Calculated properties

rev-vdW-DF2//r2SCAN+rVV10 predicts that pyridine adsorbed on hydroxylated tetragonal SrTiO3(001), SrO-ended, with 3.3 OH that bridge two Sr and 3.3 lattice OH per nm² (undissociated, 0.83 molecules/nm²) (remark: not checked against measurements; the real surface's reconstruction is left out; the surface is metastable, as it has a lower form) has an electronic adsorption energy ΔE_ads, exothermic negative of -0.69 eV. rev-vdW-DF2 predicts that CH3CH2OH adsorbed on Mo(110) precovered with 2.9 (CH3)3CN per nm² (1.75 nm² cell) (remark: this method missed its lab check on clean surfaces) has an adsorbate binding energy (negative = attractive) of -0.62 eV. r2SCAN+rVV10 predicts that N2/Si(100)-(2×1)-F (one F bonded to each dimer atom) (undissociated, 0.85 molecules/nm²) (remark: not checked against measurements) has an electronic adsorption energy ΔE_ads, exothermic negative of -0.18 eV. HSE06-D3//r2SCAN+rVV10 predicts that atomic N adsorbed on GaAs(100)-(2×2), ending in As dimers with one H each (θ = 0.78 nm⁻²) (remark: not checked against measurements; at best metastable, as a reacted form is lower in r2SCAN+rVV10; a bond of the surface opens) has an electronic adsorption energy ΔE_ads, exothermic negative of -3.66 eV and an E_ads (vs. ½ N2) of 1.24 eV. RPBE//rev-vdW-DF2 gives Cl-precovered Rh(211) (5.6 Cl per nm²) with adsorbed CH3OH (in-plane cell area 1.07 nm²) (remark: the same calculation in rev-vdW-DF2 missed its lab check on clean surfaces) an adsorbate binding energy (negative = attractive) of 0.04 eV and an adsorption energy relative to that on the clean surface (positive = destabilized) of 0.24 eV. RPBE//rev-vdW-DF2 predicts that adsorbed NO on the silicon-terminated (210) surface of HfSi (indexed with b < c < a) (remark: the same calculation in rev-vdW-DF2 missed its lab check) has an adsorbate binding energy (negative = attractive) of -2.52 eV and a ΔE_form with NH3, H2O and H2 gases as the energy reference of 1.57 eV. r2SCAN+rVV10 gives SiH2(NEt2)2 adsorbed on amorphous Al2O3 with 7.2 F per nm² (undissociated, 0.45 molecules/nm²) (remark: not checked against measurements; one small patch, and a learned potential made the glass; the surface is metastable, as it has a lower form) an electronic adsorption energy ΔE_ads, exothermic negative of -1.88 eV. r2SCAN+rVV10 gives GaEt3 adsorbed on bare monoclinic HfO2(001) (undissociated, 0.95 molecules/nm²) (remark: not checked against measurements; the surface is metastable, as it has a lower form) an electronic adsorption energy ΔE_ads, exothermic negative of -1.96 eV.